DFT results

At the HSE06 level, Au on Si's site next to interstitial Mn in diamond cubic Si (Fd-3m) (charge +1, spin 3/2, about C3v symmetry, nucleus: Si with 4 Si at 2.35 to 2.37 Å, 6.08 Å from the atom with the most spin, mean of 6 alike) (remark: may be spin-contaminated; sensitive to the k-mesh; the isotropic part lacks core polarization) shows a ²⁹Si A-tensor principal component of least magnitude of 3.41 MHz, a ²⁹Si A-tensor principal component of second-largest magnitude of 3.64 MHz and a largest-magnitude principal value of the ²⁹Si hyperfine tensor of 7.32 MHz.

According to HSE06, O on C's site next to Si on C's site in 4H-SiC (P63mc) (4H polytype, charge +1, spin 1/2, on the hexagonal site of C and the quasi-cubic site of C, about Cs symmetry, nucleus: Si with 4 C at 1.88 to 1.89 Å, 2.94 Å from the atom with the most spin) (remark: this charge is never the stable one; the isotropic part lacks core polarization) has a ²⁹Si A-tensor principal component of least magnitude of -25.1 MHz, a ²⁹Si A-tensor principal component of second-largest magnitude of -26.2 MHz and a largest-magnitude principal value of the ²⁹Si hyperfine tensor of -32.5 MHz.

According to HSE06, the Mn_Si defect in zinc blende Si0.5Ge0.5 (an ordered alloy, charge +1, spin 1, about Td symmetry, nucleus: Si with 4 Ge at 2.40 Å, 6.8 Å from the atom with the most spin, mean of 12 alike) (remark: may be spin-contaminated; the isotropic part lacks core polarization) has a ²⁹Si A-tensor principal component of least magnitude of -1.02 MHz, a ²⁹Si A-tensor principal component of second-largest magnitude of -1.51 MHz and a largest-magnitude principal value of the ²⁹Si hyperfine tensor of -1.56 MHz.